| formula | space group | case | method | remark | formation energy E_f [eV] |
|---|---|---|---|---|---|
| LuYS3 | Cmcm | neutral native lutetium interstitial (Lu_i), 30 atoms per supercell, pure elements as reference | r²SCAN | - | 2.29 |
| Sn2Ga3PtY3 | P31m | neutral carbon in an interstitial position (C_i), 27 atoms per supercell, pure elements as reference | HSE06 | doubtful: it includes the strain energy of another functional's geometry | 1.65 |
| Sc2InGaN4 | Pmmm | neutral Li interstitial, 32-atom cell, from the pure elements | MACE-MPA-0 (machine-learned potential) | - | 1.28 |
| ordered Hf0.75Zr0.25C | Pm-3m | neutral carbon vacancy (V_C) (next to 6 Hf), 64 atoms per supercell, pure elements as reference | PET-MAD-S 1.6 (machine-learned potential) | - | 1.25 |
| GaIn2Te2Se | I4mm | neutral tellurium vacancy (V_Te) (next to 4 Ga and 2 In), 30 atoms per supercell, pure elements as reference | r²SCAN | - | 0.70 |
| GaZn2Rh | P4/mmm | neutral zinc vacancy (V_Zn), 32 atoms per supercell, pure elements as reference | HSE06 | doubtful: it includes the strain energy of another functional's geometry | 0.52 |
| Pt2Ta5Ti | P-4m2 | neutral tantalum-on-titanium antisite (Ta_Ti), 32 atoms per supercell, pure elements as reference | PBEsol | - | 0.56 |
| Rh2Ti2Y | I4/mmm | neutral hydrogen in an interstitial position (H_i), 25 atoms per supercell, pure elements as reference | PET-OMat-S (machine-learned potential) | - | 0.02 |
| Li2PbGeCl6 | R3 | neutral Ge-on-Li antisite (site 2 of 2), 40-atom cell, from the pure elements | WC | doubtful: it includes the strain energy of another functional's geometry | 4.49 |
| ZrCoSi3 | Cmmm | neutral Si vacancy (site 3 of 3), 50-atom cell, from the pure elements | HSE06 | doubtful: it includes the strain energy of another functional's geometry | 2.79 |
| Cu3Pd4V | Pmma | neutral palladium-on-vanadium antisite (Pd_V), 32 atoms per supercell, pure elements as reference | r²SCAN | doubtful: the cells may be in different spin or electronic states, so their differences needn't come from the stated change | -0.26 |
| Ge5Si7 | P2 | neutral Si vacancy (site 2 of 5), 48-atom cell, Ge-rich | HSE06 | doubtful: it includes the strain energy of another functional's geometry | 3.82 |